Simulation summary

| Formula | Space group | Theory | Remark | Bulk/shear modulus ratio | Longitudinal elastic wave velocity (v_l) [km s⁻¹] | Transverse sound velocity [km s⁻¹] | Average sound speed v_avg [km s⁻¹] | Θ_D [K] | Minimum lattice thermal conductivity κ_min [W/m·K] | experiment |
|---|---|---|---|---|---|---|---|---|---|---|
| C22H24Er2O16 | P-1 | r2SCAN+rVV10 | - | 3.10 | 4.46 | 2.12 | 2.38 | 335 | 1.1 | - |
| ordered Rh2As0.8P0.2 | R-3m | DFT-r2SCAN | metallic, and in good metals electrons carry most of the heat | 2.70 | 5.69 | 2.83 | 3.18 | 383 | 1.0 | - |
| AlFeNb | Imma | DFT-r2SCAN | metallic, and in good metals electrons carry most of the heat | 1.50 | 6.77 | 4.02 | 4.45 | 543 | 1.4 | - |
| Pt2Eu2O7 | Fd-3m | DFT-r2SCAN | - | 2.19 | 5.66 | 3.02 | 3.37 | 433 | 1.2 | - |
| Sn5Rh3Tb2 | Cmc2_1 | DFT-r2SCAN | metallic, and in good metals electrons carry most of the heat | 2.42 | 4.21 | 2.17 | 2.43 | 263 | 0.63 | - |
| ZnNa6F8 | Fm-3m | DFT-r2SCAN | - | 1.61 | 5.36 | 3.13 | 3.47 | 441 | 1.2 | - |
| Mg8Au2In3 | Cmmm | DFT-r2SCAN | metallic, and in good metals electrons carry most of the heat | 2.25 | 3.88 | 2.05 | 2.29 | 240 | 0.55 | - |
| UFeKS3 | Cmcm | DFT-r2SCAN | metallic, and in good metals electrons carry most of the heat | 2.00 | 3.25 | 1.78 | 1.99 | 205 | 0.45 | - |
| La4Cu4O4Se3S | P4mm | DFT-r2SCAN | - | 2.08 | 4.55 | 2.46 | 2.75 | 313 | 0.77 | - |
| CuCo4Hf5 | P4/mmm | DFT-r2SCAN | metallic, and in good metals electrons carry most of the heat | 1.92 | 4.50 | 2.50 | 2.78 | 328 | 0.83 | - |
| ZnNa2GeS4 | I-4 | DFT-r2SCAN | - | 3.35 | 4.21 | 1.95 | 2.19 | 230 | 0.56 | - |
| Cd5As3O12Cl | P6_3/m | DFT-r2SCAN | - | 3.03 | 4.84 | 2.32 | 2.61 | 324 | 0.92 | - |
| MoVSb4 | Cm | DFT-r2SCAN | metallic, and in good metals electrons carry most of the heat | 1.39 | 4.70 | 2.85 | 3.15 | 337 | 0.75 | - |
| Sn2GeTe3 | P-3m1 | r2SCAN+rVV10 | - | 1.36 | 3.90 | 2.38 | 2.63 | 252 | 0.50 | - |
| Fe4YbSb12 | Im-3 | DFT-r2SCAN | metallic, and in good metals electrons carry most of the heat | 1.36 | 4.30 | 2.62 | 2.89 | 304 | 0.66 | Debye temperature 190 K (filled skutterudite, polycrystal, calorimetric, fit between 5 and 15 K) |
| Nb4CoRu5 | C2/m | DFT-r2SCAN | metallic, and in good metals electrons carry most of the heat | 2.60 | 6.00 | 3.03 | 3.39 | 408 | 1.1 | - |
| Co3Ge4 | C2/m | DFT-r2SCAN | metallic, and in good metals electrons carry most of the heat | 1.96 | 5.29 | 2.92 | 3.25 | 401 | 1.1 | - |
| C8H8Cl2O4S | P-1 | r2SCAN+rVV10 | - | 1.82 | 3.57 | 2.01 | 2.23 | 300 | 0.86 | - |
| Mn5MgSe6 | C2/m | DFT-r2SCAN | - | 1.71 | 4.88 | 2.79 | 3.10 | 340 | 0.79 | - |
| SnAu2BaSeS3 | P1 | r2SCAN+rVV10 | - | 2.97 | 2.78 | 1.34 | 1.51 | 150 | 0.34 | - |
| IrNiMg4La2 | Amm2 | DFT-r2SCAN | metallic, and in good metals electrons carry most of the heat | 2.42 | 3.99 | 2.06 | 2.30 | 243 | 0.56 | - |
| Ca2AgSi | R3m | r2SCAN+rVV10 | - | 1.80 | 4.13 | 2.33 | 2.60 | 250 | 0.51 | - |
| ordered Mg0.5Zn0.5Te | Pmn2_1 | r2SCAN+rVV10 | - | 2.57 | 3.80 | 1.92 | 2.16 | 205 | 0.43 | - |
| TaMo2B4 | Immm | DFT-r2SCAN | metallic, and in good metals electrons carry most of the heat | 1.49 | 7.78 | 4.63 | 5.12 | 713 | 2.1 | - |
| GaSr2BaO4F | I4/mcm | DFT-r2SCAN | - | 1.65 | 5.54 | 3.21 | 3.56 | 429 | 1.1 | - |
| Ta2OTe4Br10 | P-1 | r2SCAN+rVV10 | - | 2.37 | 2.27 | 1.18 | 1.32 | 125 | 0.26 | - |
| barium hexaboride | Pm-3m | DFT-r2SCAN | - | 1.08 | 8.81 | 5.67 | 6.23 | 831 | 2.3 | Debye temperature 824 K |
| Ni4Ca3Si4 | Immm | DFT-r2SCAN | metallic, and in good metals electrons carry most of the heat | 2.02 | 6.29 | 3.43 | 3.83 | 443 | 1.1 | - |
| GaMnF5 | C2/c | r2SCAN+U | - | 2.43 | 5.76 | 2.97 | 3.33 | 424 | 1.2 | - |
| C18H10BrFNNiS10 | P1 | r2SCAN+rVV10 | - | 2.16 | 3.17 | 1.69 | 1.89 | 232 | 0.62 | - |
| NbNi4Cu | F-43m | DFT-r2SCAN | metallic, and in good metals electrons carry most of the heat | 2.14 | 6.28 | 3.37 | 3.76 | 492 | 1.4 | - |
| Fe3B7O13F | R3c | r2SCAN+U | - | 1.85 | 8.58 | 4.81 | 5.35 | 757 | 2.3 | - |